Calculated properties

AuCsBrCl2 (I4/mmm) was studied in r2SCAN, where its calculated least direct gap equals 0.93 eV.